Within PBEsol, Ti6FeCo3Zn2 in I4mm (remark: doubtful: the cell and its end members may not have kept one structure) is found to have an enthalpy of mixing ΔH_mix from the P4/mmm end members Ti₃Fe₂Zn and Ti₃Co₂Zn of 1.130 meV/atom.